{"compound": "5-atom Ru cluster on the bare GaN(10-10) surface", "system": "unreacted with the surface", "method": "r2SCAN+rVV10", "remark": "this method missed its lab check; a larger cell may hold a lower, longer shape", "energy change on going from the flat-lying to the heaped or upright form [eV]": 0.47}
{"compound": "4-atom In nanocluster on a single-layer 1T-PtSe2 nanosheet", "system": "unreacted with the surface", "method": "HSE06+D3(BJ)//r2SCAN+rVV10", "remark": "the same calculation in r2SCAN+rVV10 missed its lab check; the program warned about an electronic state", "energy change on going from the flat-lying to the heaped or upright form [eV]": 0.71}
{"compound": "4-atom Fe cluster on clean Si(100), p(2×2) asymmetric-dimer reconstruction", "system": "unreacted with the surface", "method": "r2SCAN+rVV10", "remark": "this method missed its lab check; an atom lies within the surface; may include a change of the surface itself; the lowest form lies wholly beneath the top layer; the two forms lie at unlike depths, so it's no preference of shape; rests on an intact structure that is metastable against reacting with the surface; its magnetic state differs between methods; the flat form isn't level", "energy change on going from the flat-lying to the heaped or upright form [eV]": 0.24}
{"compound": "3-atom Pd cluster on the bare RuO2(110) surface", "system": "unreacted with the surface", "method": "RPBE", "remark": "the same calculation in r2SCAN+rVV10 missed its lab check; the slab's magnetism may be an artefact", "energy change on going from the flat-lying to the heaped or upright form [eV]": 0.71}
{"compound": "4-atom Zn nanocluster on a single-layer 1T-SnS2 nanosheet", "system": "unreacted with the surface", "method": "rev-vdW-DF2", "remark": "the same calculation in r2SCAN+rVV10 missed its lab check; the flat form isn't level", "energy change on going from the flat-lying to the heaped or upright form [eV]": 0.15}
{"compound": "Bi_n (n = 5) on bare rutile-phase TiO2(110)", "system": "unreacted with the surface", "method": "rev-vdW-DF2", "remark": "the same calculation in r2SCAN+rVV10 missed its lab check; depends on the slab's thickness", "energy change on going from the flat-lying to the heaped or upright form [eV]": -1.07}
{"compound": "6-atom Ti cluster on the bare RuAl(110) surface", "system": "unreacted with the surface", "method": "r2SCAN+rVV10", "remark": "this method missed its lab check; the slab's magnetism may be an artefact", "energy change on going from the flat-lying to the heaped or upright form [eV]": 2.31}
{"compound": "a 4-atom Fe cluster on hydroxylated monoclinic HfO2(-111), with 2.3 terminal OH and 2.3 bridging OH per nm²", "system": "unreacted with the surface", "method": "r2SCAN+rVV10", "remark": "this method missed its lab check", "energy change on going from the flat-lying to the heaped or upright form [eV]": 0.01}
{"compound": "cluster of 4 Sn atoms on Ag(111)", "system": "unreacted with the surface", "method": "DFT (PBEsol)", "remark": "the same calculation in r2SCAN+rVV10 missed its lab check", "energy change on going from the flat-lying to the heaped or upright form [eV]": 0.75}
{"compound": "cluster of 5 Pd atoms on Pt(111)", "system": "unreacted with the surface", "method": "r2SCAN+rVV10", "remark": "this method missed its lab check; the program warned about an electronic state", "energy change on going from the flat-lying to the heaped or upright form [eV]": 0.92}
{"compound": "supported Zn_6 cluster on bare β-phase Mo2N(001)", "system": "unreacted with the surface", "method": "DFT (PBEsol)", "remark": "the same calculation in r2SCAN+rVV10 missed its lab check", "energy change on going from the flat-lying to the heaped or upright form [eV]": 1.17}
{"compound": "6-atom Mg cluster on α-cristobalite SiO2(101) at 4.9 F nm⁻²", "system": "unreacted with the surface", "method": "DFT (PBEsol)", "remark": "the same calculation in r2SCAN+rVV10 missed its lab check; the flat form isn't level", "energy change on going from the flat-lying to the heaped or upright form [eV]": -0.73}
{"compound": "Bi_4/4H-SiC(0001) with each topmost Si atom capped by one H", "system": "unreacted with the surface", "method": "r2SCAN+rVV10", "remark": "this method missed its lab check", "energy change on going from the flat-lying to the heaped or upright form [eV]": -1.51}
{"compound": "a 6-atom Pt cluster on W(110), with half a layer of O in threefold hollows (2×1)", "system": "unreacted with the surface", "method": "r2SCAN+rVV10", "remark": "this method missed its lab check; a larger cell may hold a lower, longer shape; rests on an intact structure that is metastable against reacting with the surface; the flat form isn't level", "energy change on going from the flat-lying to the heaped or upright form [eV]": 0.02}
{"compound": "a 5-atom W cluster on bare C54-TiSi2(001)", "system": "unreacted with the surface", "method": "DFT (PBEsol)", "remark": "the same calculation in r2SCAN+rVV10 missed its lab check; rests on an intact structure that is metastable against reacting with the surface; the thin slab distorts; the surface is metastable, as it has a lower form", "energy change on going from the flat-lying to the heaped or upright form [eV]": -0.46}
{"compound": "cluster of 6 Fe atoms on Cu(111)", "system": "unreacted with the surface", "method": "RPBE", "remark": "the same calculation in r2SCAN+rVV10 missed its lab check", "energy change on going from the flat-lying to the heaped or upright form [eV]": -0.24}